DFT results

K$_3$CeY$_3$Se$_8$ (space group R$\bar{3}$m) was studied in r2SCAN+rVV10, where its 4p-projected electron count per Se site in the occupied bands equals 4.8 and its occupied Se 4p band centre relative to the VBM equals -1.36 eV.